First-principles data

We ran r2SCAN+rVV10 on a surface Hf atom (bonded to 6 O, and to N of the adsorbate; 3.2 Å below the adsorbate-free surface's top heavy atom) beside intact adsorbed trimethyl(pyrrolidino)silane on amorphous HfO2 with 6.7 OH per nm² (coverage 0.84 per nm²) (remark: one small patch, and a learned potential made the glass) and found that its minimum Hf–O bond length is 2.02 angstrom, its longest Hf-O bond distance is 2.28 angstrom and its substrate–adsorbate bond distance d(Hf–N) is 2.68 angstrom.